Q: What does RPBE give for the L10 TiAl(101) / 7 atomic planes of N-terminated rock-salt TiN(111) / L10 TiAl(101) junction (listed from the bottom up, matched at 2:4:2 surface cells, strained by up to 4%, close-packed rows parallel, the two leads aligned) (remark: the same calculation in r2SCAN missed its lab check; an idealized interface)?
A: The work of adhesion between the TiN and the upper TiAl is 4.88 J m⁻².

Q: What does DFT-PBEsol give for the MoSi2(110)/TaN(111)/MoSi2(110) trilayer (C11b MoSi2, 7 atomic layers of N-terminated rock-salt TaN) (listed from the bottom up, matched at 3:7:3 surface cells, strained by up to 3.3%, each crystal's close-packed rows turned from the last one's by 19° then 19°) (remark: the same calculation in r2SCAN missed its lab check; an idealized interface; a layer is distorted or partly rebuilt; this functional has a lower form; counted to the lower form of the bare face)?
A: The W_ad of the TaN on the lower MoSi2 is 1.43 J m⁻² and the work of adhesion between the TaN and the upper MoSi2 is 1.32 J m⁻².